SOGGA run on Zr4PdAg (space group P4/mmm) finished: density of states within about 0.2 eV of the Fermi level = 0.502 states/eV per atom
DFT-r2SCAN run on orthorhombic Mg₃ZnO₄ (space group Cmmm, #65), at 6 GPa finished: lattice constant a = 5.896 Å, lattice constant b = 8.342 Å, lattice constant c = 2.953 Å, density = 4.626 g/cm³, mean distance to the nearest neighbour = 2.073 Å, shortest distance from O to its first shell of neighbours = 2.060 Å
BEEF-vdW run on NaBeAs (space group P63/mmc) finished: calculated band gap = 1.43 eV
DFT-HSE06 run on Mg2Pb2SnS5 (space group R3m) finished: calculated band gap = 0.77 eV
DFT-r2SCAN run on tetragonal PbMg₄SeTe₄ (space group I4/mmm, #139), at 4 GPa (remark: without LO-TO splitting) finished: top optical phonon = 242 cm-1
rVV10 run on WSnPtS6 (space group Cm) finished: energy of formation = -0.47 eV/atom
vdW-DF2 run on cubic InTaO₄ (space group F-43m, #216) finished: calculated band gap = 3.79 eV
HSE12 run on cubic BaSrCrTaO₆ (space group F-43m, #216) (remark: not the ground state) finished: lowest optical phonon at the zone centre (negative if imaginary) = 90.48 cm⁻¹
DFT-r2SCAN run on MgHg5S3Se3 (space group P3m1) (remark: without LO-TO splitting) finished: top optical phonon = 292 cm-1
DFT-r2SCAN run on Fe4Pt5 (space group I4/mmm) finished: volume = 14.2 Å³/atom
DFT-PBEsol run on orthorhombic Zn₅Se₄Te (space group Imm2, #44) (remark: doubtful) finished: static permittivity = 10.7
DFT-HSE06 run on orthorhombic BaPbLu₄O₈ (space group Amm2, #38) finished: density = 9.365 g/cm³, mean distance to the nearest neighbour = 2.256 Å, lattice constant a = 11.23 Å, lattice constant b = 3.354 Å, lattice constant c = 11.04 Å, mean distance from Ba to its 6 nearest neighbours = 2.700 Å
DFT-r2SCAN run on TlHF2 (space group R-3m), -1% uniaxial strain along [0001] finished: lattice constant a = 4.300 Å, lattice constant c = 14.54 Å, density = 5.209 g/cm³, mean distance to the nearest neighbour = 1.552 Å, shortest distance from Tl to its first shell of neighbours = 2.796 Å, longest distance from Tl to its first shell of neighbours = 2.796 Å
DFT-r2SCAN run on rhombohedral Pb₃SnTe₄ (space group R-3m, #166) finished: calculated band gap = 0.82 eV
PET-OMat-S (machine-learned potential) run on NbTiCN (space group R3m) finished: lowest optical phonon at the zone centre (negative if imaginary) = 156.2 cm⁻¹
PET-OMAD-S (machine-learned potential) run on CaPbS2 (space group C2/m) (remark: without LO-TO splitting) finished: top optical phonon = 255 cm-1